Computed values

Task: estimate the HSE06 result for substitutional Sn on an Ga site with added H near the amorphous Al2O3/amorphous InGaZnO4 interface (6.9 Å into the amorphous InGaZnO4 from interface 1) (remark: one site in one model).
Answer: total spin magnetization in charge state +2 0.00 μ_B

Q: What does HSE06 give for O vacancy in the vicinity of the a-InGa3Zn2O8/a-HfO2 interface (3.4 Å into the amorphous HfO2 from interface 1, at a site bonded to 4 Hf) (remark: one site in one model)?
A: The total spin magnetization in charge state +2 is 0.00 μ_B and the nearest Hf–Hf spacing across the vacancy for q = +2 is 3.61 angstrom.

Q: What does HSE06 give for a Si vacancy near the SiO2/4H-SiC interface, with SiO2 on both polar faces (0.7 Å into the 4H-SiC from interface 1, the Si face, (0001), of 4H-SiC against SiO2, at a site bonded to 3 C + 1 O) (remark: one site in one model; its rebonding leaves an atom further out short of a bond; a broken-symmetry spin state)?
A: The total spin magnetization in charge state -1 is 1 μ_B, the minimum O-C distance across the vacancy (q = -1) is 2.88 angstrom and the largest Hirshfeld-projected spin on any one atom, an C atom, charge state -1 is 0.56 μ_B.

Task: estimate the HSE06 result for Fe on Ga's site with added H near the interface of amorphous SiO2 on amorphous InGaZnO4 (model 2) (4.1 Å into the amorphous InGaZnO4 from interface 1) (remark: one site in one model).
Answer: total spin magnetization in charge state +2 4 μ_B and largest Hirshfeld-projected spin on any one atom, an Fe atom, charge state +2 3.38 μ_B